Within r²SCAN, Pt3GeS4 (Pmm2) (on the lattice of Ni3GeS4) is found to have a density of states within about 0.2 eV of the Fermi energy of 0.428 states/eV per atom.
Within PBEsol+SOC, NiGaPb2O6 (R3) is found to have a density of states within about 0.2 eV of the Fermi energy of 0.319 states/eV per atom, a largest atomic spin magnetic moment of 1.510 μ_B and a largest orbital moment magnitude on any atom of 0.139 μ_B.
Sc4PSeS2 (P2/m) (-1% biaxial strain in the (100) plane) was studied in GGA-PBEsol, where its density of states within about 0.2 eV of the Fermi energy equals 0.410 states/eV per atom, its strain-induced change in total energy equals 1.868 meV atom⁻¹ and its average in-plane stress (tensile positive) equals -1.568 GPa.
Co2CuSi2 (R3m) was studied in HISS, where its density of states within about 0.2 eV of the Fermi energy equals 0.206 states/eV per atom.
Within GGA-PBEsol, TiNbZn4 (F-43m) (-3% biaxial strain in the (001) plane) is found to have a density of states within about 0.2 eV of the Fermi energy of 1.038 states/eV per atom, a strain-induced change in total energy of 24.50 meV atom⁻¹ and an average in-plane stress (tensile positive) of -9.169 GPa.
Fe4Pd4Ni (I4/mmm) was studied in GGA-PBEsol, where its density of states within about 0.2 eV of the Fermi energy equals 0.972 states/eV per atom, its spin polarisation near the Fermi level equals -69.73 % and its largest atomic spin magnetic moment equals 2.905 μ_B.
V5Mo3 (P4/mmm) (+2.4% [001] uniaxial strain) was studied in r²SCAN, where its density of states within about 0.2 eV of the Fermi energy equals 1.065 states/eV per atom, its strain-induced change in total energy equals 5.647 meV atom⁻¹ and its uniaxial stress (+ tensile, − compressive) equals 5.518 GPa.
Within r²SCAN, ZrPtSe2Te2 (P-3m1) is found to have a density of states within about 0.2 eV of the Fermi energy of 0.268 states/eV per atom.
FeCo2Pd (P4/mmm) was studied in r²SCAN, where its density of states within about 0.2 eV of the Fermi energy equals 0.737 states/eV per atom, its average Fermi velocity equals 4.340 10⁵ m/s, its spin polarisation near the Fermi level equals -64.30 % and its largest atomic spin magnetic moment equals 3.050 μ_B.
Within MS2, germanium(IV) selenide (P-3m1) is found to have a density of states within about 0.2 eV of the Fermi energy of 0.176 states/eV per atom and an average Fermi velocity of 2.691 10⁵ m/s.
VFe6Ir (P4/mmm) was studied in WC (remark: doubtful), where its density of states within about 0.2 eV of the Fermi energy equals 0.866 states/eV per atom, its spin polarisation near the Fermi level equals -15.26 %, its largest atomic spin magnetic moment equals 2.502 μ_B, its magneto-crystalline anisotropy energy per atom (positive values indicate an easy axis) equals 0.086 meV atom⁻¹, its MAE per unit volume (positive for easy-axis anisotropy) equals 1.179 MJ/m³ and its orbital moment of the most magnetic element equals 0.075 μ_B.
Ir7Ga (Fm-3m) was studied in r²SCAN (remark: doubtful), where its density of states within about 0.2 eV of the Fermi energy equals 0.726 states/eV per atom.
TiTa2Cu (P4mm) was studied in AM05, where its density of states within about 0.2 eV of the Fermi energy equals 0.982 states/eV per atom and its average Fermi velocity equals 3.534 10⁵ m/s.
Within r²SCAN, Pb2Cd2SeTe3 (I4/mmm) is found to have a density of states within about 0.2 eV of the Fermi energy of 0.217 states/eV per atom.
MnFeHfSi2 (I-4m2) was studied in DFT-LDA, where its density of states within about 0.2 eV of the Fermi energy equals 0.741 states/eV per atom, its spin polarisation near the Fermi level equals -39.91 %, its G_Hill equals 76.23 GPa, its VRH Young's modulus equals 203.4 GPa, its elastic stiffness c11 equals 281.1 GPa and its elastic stiffness c12 equals 170.7 GPa.
ZrW3 (Immm) was studied in MS0, where its density of states within about 0.2 eV of the Fermi energy equals 0.650 states/eV per atom and its average Fermi velocity equals 5.317 10⁵ m/s.